DFT results

Formula  Symmetry  Theory  G-modulus [GPa]  Young's modulus [GPa]  Negative ratio of transverse to axial strain  Density [g cm⁻³]  Hydrostatic bulk modulus [GPa]  Universal anisotropy index A^U
Sr4V3O10  Immm  r²SCAN+U  93.4  234  0.25  5.32  158  0.07